Simulation summary

Mg4Mn3RuAl4 in Immm by PBEsol -> average distance between Mn and its 10 nearest neighbours 2.652 Å